Calculated properties

| Formula | Space group | Case | Method | Result |
|---|---|---|---|---|
| Y$_{2}$Pt$_{2}$In | P4/mbm | (100) facet, terminated by a half-occupied layer of In over Pt | r²SCAN | surface formation energy 1.29 J/m2 |
| HfRhCuSn | F$\bar{4}$3m | (110) facet, terminated by HfRhCuSn over HfRhCuSn | r²SCAN | change in distance of the outermost Hf atoms from the slab midplane on relaxation -0.06 angstrom; change in distance of the outermost Rh atoms from the slab midplane on relaxation -0.18 angstrom; change in distance of the outermost Cu atoms from the slab midplane on relaxation 0.12 angstrom; change in distance of the outermost Sn atoms from the slab midplane on relaxation 0.17 angstrom |